At the HSE06 (VASP, on relaxed structures) level, the O→Si⁴⁺→O hopping path of O in a-SiO2 (structure B, site 32, θ(Si–O–Si) = 129°, 137°) shows a site energy difference (final site minus initial site) of 0.150 eV.
According to HSE06 (VASP, on a learned potential's structure, cutoff ev: 600, fock grid: Normal, mesh: 3), the Si hop via Si1+–O–Si4+ at the (110) Si/SiO2 interface (model A, strain ε = +1.7%, across 28, θ_Si–O–Si = 150°) has a site energy difference (final site minus initial site) of 1.14 eV.